Computed values

crystal, symmetry, method, electronic DOS at the Fermi energy [per eV per atom]
rhombohedral K6InSn2, R-3m, DFT (r2SCAN), 0.36
InRhSbO6, P-31c, DFT (r2SCAN), 0.32
rhombohedral LiTl4Pa3Se8, R-3m, r²SCAN+rVV10, 0.33
hexagonal YAgGa, P-6m2, DFT (r2SCAN), 0.33
tetragonal BaPd2Zn2, I4/mmm, DFT (r2SCAN), 0.34
orthorhombic Sr3Sn13, Amm2, DFT (r2SCAN), 0.44
orthorhombic La2Mg4IrAu, Amm2, DFT (r2SCAN), 0.52
YMgAl4, P-3m1, DFT (r2SCAN), 0.40